Calculated properties

formula	space group	theory	result
ordered Tl2Se2.5Te0.5	No. 87	r²SCAN	volume 28.1 Å³/atom
C4H6N4O3Te2	No. 2	r²SCAN+D3(BJ)	density 2.968 g/cm³; mean distance to the nearest neighbour 1.299 Å; lattice constant a 5.509 Å; lattice constant b 9.089 Å; lattice constant c 9.983 Å; mean distance from the Te site to its first shell of neighbours 1.970 Å